First-principles data

Ir₂RhP₃I₅Cl (#8) / r2SCAN+D3(BJ) / mean atomic volume 24.9 Å³/atom
ordered SnS₀.₈Se₀.₂ (#166), keeping the Pb₅S₄Se lattice / PET-OMAD-S (machine-learned potential) / min. optical phonon freq. at Γ (imag. as negative) -76.84 cm-1
Sr₂CoZnO₂Se₂ (#156), uniaxial strain ∥ [112̄0]: -1.5% / PBEsol+DMFT (remark: not the ground state) / calculated electronic band gap 2.23 eV
PdO₂ (#164) / PBEsol+DMFT / largest long-lived d-shell local moment in the paramagnetic state 0.023 Bohr magnetons / maximum equal-time d-shell moment 1.110 Bohr magnetons
ordered Sn₃.₅Si₂.₅C (#160) / HISS / average DOS within approximately ±0.4 eV of the Fermi level 0.211 states/eV per atom
ZrIrCuZn (#119) / r²SCAN / basal-plane resistivity scaling figure of merit (ρ0λ) 19.35 10⁻¹⁶ Ω m² / ρλ along the c-axis 17.29 10⁻¹⁶ Ω m²
Ca₅B₃O₉F (#8), pressurized to 8 GPa / GGA-PBEsol (remark: without LO-TO splitting) / ω_max(Γ) 1382 cm-1
Zr8AsP3 (I4mm) / GGA-PBEsol / longitudinal sound speed in the polycrystalline material 5.817 km s⁻¹ / vt (polycrystal) 3.091 km s⁻¹ / Debye temperature from elastic constants 390.1 K
V₂Pd₅Rh (#139) / r²SCAN (remark: doubtful) / D_calc 10.66 g/cm^3 / mean nearest-neighbour distance 2.698 Å / unit-cell parameter a 5.397 Å / c-axis lattice parameter 7.885 Å / average distance from the Rh site to its 12 nearest neighbors 2.728 Å
Sc₃Zr₂TiCo₆ (#65), -1.2% isotropic strain within the (001) plane / PET-OMat-S (machine-learned potential) / mean atomic volume 15.1 Å³/atom
CuO (#131), keeping the PdO lattice / TASK / average DOS within approximately ±0.2 eV of the Fermi level 0.591 states/eV per atom / mean Fermi speed 2.743 10⁵ m/s
ordered Hf₀.₂Zr₀.₈Se₂ (#164), uniaxial strain ∥ [112̄0]: +1% / r2SCAN+rVV10 / min. optical phonon freq. at Γ (imag. as negative) 13.52 cm-1
In₂ZrF₆ (#12) / r2SCAN+SOC / calculated electronic band gap 2.92 eV
MgV₂Br₆ (#12), keeping the MgV₂Cl₆ lattice / PBEsol+DMFT / largest long-lived d-shell local moment in the paramagnetic state 2.970 Bohr magnetons / maximum equal-time d-shell moment 3.072 Bohr magnetons
Zr2CuZn (P4/mmm) / GGA-PBEsol / average DOS within approximately ±0.2 eV of the Fermi level 0.942 states/eV per atom / mean Fermi speed 2.562 10⁵ m/s / modulus of rigidity (Hill average) 30.07 GPa / polycrystalline Young's modulus (Hill) 83.39 GPa / elastic stiffness coefficient c11 143.1 GPa / elastic stiffness coefficient c12 111.2 GPa
MoW3O12 (Pm), +0.8% biaxial strain in the (001) plane / HSE (remark: doubtful: two programs disagree under PBEsol) / shortest W nearest-neighbour distance 1.738 Å / distance from W to its farthest first-shell neighbor 2.221 Å
Au2CdGeTe4 (I-4) / GGA-PBEsol / ΔEf -0.07 eV/atom
ordered ZrS₀.₅Se₀.₅Te (#156) / DFT-LDA (remark: without LO-TO splitting) / ω_max(Γ) 294 cm-1
MgAt₂ (#137) / HSE06+D3 / mean atomic volume 44.7 Å³/atom
MnPb₄ (#229) / PBEsol+DMFT / largest long-lived d-shell local moment in the paramagnetic state 3.486 Bohr magnetons / maximum equal-time d-shell moment 3.632 Bohr magnetons
HfSn₂GeO₈ (#12) / GGA-PBEsol / static dielectric constant ε0 17.8
ordered VS₀.₅Te₁.₅ (#164) / PBEsol+DMFT / largest long-lived d-shell local moment in the paramagnetic state 0.755 Bohr magnetons / maximum equal-time d-shell moment 1.998 Bohr magnetons / quasiparticle mass renormalization 1.679
SrFe₂SiP (#107) / GGA-PBEsol / elastic stiffness coefficient c33 85.69 GPa / elastic stiffness coefficient c44 81.87 GPa / Poisson's ratio from the Hill-averaged bulk and shear moduli 0.174 / longitudinal sound speed in the polycrystalline material 5.813 km s⁻¹ / vt (polycrystal) 3.651 km s⁻¹ / Debye temperature from elastic constants 477.1 K
AlPSiS (P3m1) / r2SCAN+D3(BJ) / mh* (harmonic average over directions) 0.554 m₀